CdCu2HfSe4 (space group #121), ε_[001] = +0.5%, uniaxial
functional: HSE06
volume: 24.8 Å³ per atom

C4H2N2S4 (space group #14), P = 4.5 GPa
functional: rVV10
average DOS within approximately ±0.4 eV of the Fermi level: 0.201 states/eV per atom

FeTeCl7 (space group P1), at 2 GPa
functional: rev-vdW-DF2
magnetic moment per atom: 0.56 μ_B/atom

Bi2KNbO6 (space group #12)
functional: HSE06
calculated band gap: 4.04 eV

CoIn5Y (space group #123), uniaxial ε_[001] = +2.4%, ε_⊥ = 0
functional: BLYP
average DOS within approximately ±0.2 eV of the Fermi level: 0.474 states/eV per atom
total energy per atom referenced to zero strain: 3.683 meV atom⁻¹
longitudinal stress in uniaxial tension (+) or compression (−): 1.777 GPa

Fe5IrSi2 (space group #115)
functional: AM05
formation energy from the elements: -0.41 eV/atom

Ag4Ba2CuGe3 (space group #115), (001)-plane biaxial strain: +1.5%
functional: vdW-DF2
volume: 26.1 Å³ per atom

SbS2 (space group C2/m), -1.5% biaxial strain in the (001) plane
functional: r2SCAN+D3(BJ)
electron effective mass: 0.34 m_0

wurtzite cadmium(II) selenide, +2.25% [11-20]/[0001] shear strain
functional: HSE06
mean nearest-neighbour (NN) spacing: 2.657 Å
d_min(Cd–first shell): 2.657 Å
longest center-to-vertex distance in the Cd coordination polyhedron: 2.665 Å

Ag2AlInSSe3 (space group #1)
functional: HSE06
crystal density: 5.095 g/cm^3
mean nearest-neighbour (NN) spacing: 2.419 Å
lattice parameter along the a axis: 5.988 Å
b-axis lattice constant: 6.051 Å
c: 7.028 Å
mean bond length between the Ag site and its 4 nearest neighbours: 2.652 Å

Nb4RuAlC2 (space group P-6m2)
functional: PET-OMat-S (machine-learned potential)
formation energy from the elements: -0.43 eV/atom

K2MgZrSe3S (space group P1)
functional: r2SCAN
remark: doubtful
electron effective mass: 0.58 m_0